formula  symmetry  method  remark  E_f [eV/atom]
cubic Y2Ni6B  Fm-3m  hybrid DFT (HSE06)  doubtful: it includes the strain energy of another functional's geometry  -0.39
tetragonal YPd3Ga4  P4/mmm  DFT (r2SCAN)  -  -0.64
triclinic Lu4Zr3O12  P1  r2SCAN+D3(BJ)-ATM  -  -3.86
Ag2AuSn  Cmcm  PET-OMat-S (machine-learned potential)  -  -0.03